| compound | space group | observed | functional | result |
|---|---|---|---|---|
| AgTe₃Tl | C2/c, no. 15 | - | DFT (r2SCAN) | D_calc 6.91 g cm⁻³; signed distance to the hull of all other phases (positive above) 37 meV per atom; atomization energy per atom 2.47 eV atom⁻¹ |
| Cs₃F₈V | P6₃mc, no. 186 | - | r2SCAN+U | D_calc 4.01 g cm⁻³; signed distance to the hull of all other phases (positive above) 28 meV per atom |
| Rb₂NiF₆ (rubidium hexafluoronickelate(IV)) | Fm-3m, no. 225 | - | DFT (r2SCAN) | D_calc 3.84 g cm⁻³; signed distance to the hull of all other phases (positive above) -119 meV per atom; atomization energy per atom 3.77 eV atom⁻¹ |
| Sc3MoO6 | R-3 | - | r2SCAN+U | D_calc 4.50 g cm⁻³; signed distance to the hull of all other phases (positive above) 18 meV per atom |
| CoCu₃Dy₄ | Pmm2, no. 25 | - | DFT (r2SCAN) | D_calc 9.04 g cm⁻³; signed distance to the hull of all other phases (positive above) 22 meV per atom; N(EF) 0.59 per eV per atom |
| Ca₄HfN₄ | P-1, no. 2 | - | DFT (r2SCAN) | D_calc 4.35 g cm⁻³; signed distance to the hull of all other phases (positive above) -10 meV per atom; atomization energy per atom 5.13 eV atom⁻¹ |
| BiLi₃O₄ | Pnma, no. 62 | - | DFT (r2SCAN) | D_calc 4.94 g cm⁻³; signed distance to the hull of all other phases (positive above) 53 meV per atom; atomization energy per atom 3.92 eV atom⁻¹ |
| antifluorite dipotassium monoxide | - | density 2.3 g/cm³ (cubic), cohesive energy 2.72 eV per atom (heats of formation) | r2SCAN+rVV10 | D_calc 2.47 g cm⁻³; signed distance to the hull of all other phases (positive above) -214 meV per atom; atomization energy per atom 2.78 eV atom⁻¹ |
| calcium-ferrite-type CaGa2O4 | Pnma | - | r2SCAN+rVV10 | D_calc 5.68 g cm⁻³; signed distance to the hull of all other phases (positive above) -22 meV per atom; atomization energy per atom 5.34 eV atom⁻¹ |
| ErO(OH) | P21/m | - | r2SCAN+rVV10 | D_calc 7.95 g cm⁻³; signed distance to the hull of all other phases (positive above) -29 meV per atom |
| As₂S₆Sn | R3, no. 146 | - | r2SCAN+rVV10 | D_calc 3.52 g cm⁻³; signed distance to the hull of all other phases (positive above) 130 meV per atom; atomization energy per atom 3.26 eV atom⁻¹ |
| β-gallium monotelluride | - | GaTe (monoclinic, C2/m): density 5.44 g/cm³ | r2SCAN+rVV10 | D_calc 5.38 g cm⁻³; signed distance to the hull of all other phases (positive above) -83 meV per atom; atomization energy per atom 3.18 eV atom⁻¹ |